First-principles data

Compound & Symmetry & Functional & Result \\
\hline
CsK$_{2}$InF$_{4}$ & Cm, No. 8 & r2SCAN & average nearest-neighbor distance around Cs (CN = 6) 2.905 Å; average nearest-neighbor distance around K (CN = 6) 2.893 Å \\
CsNaZnS$_{2}$ & C2/c, No. 15 & HSE06 & average nearest-neighbor distance around Cs (CN = 6) 3.567 Å \\
Cs$_{2}$AcBiTe$_{4}$ & P2/m, No. 10 & r2SCAN & average nearest-neighbor distance around Cs (CN = 6) 3.867 Å \\
FrCs$_{3}$CuBr$_{3}$ & Amm2, No. 38 & PBEsol & average nearest-neighbor distance around Cs (CN = 6) 3.608 Å \\